First-principles data

Task: estimate the HSE06 result for Ru on Y's site in YAl3N4 in Cm (an ordered alloy) (remark: a charge may not be stable).
Answer: lowest stable charge state q -2 e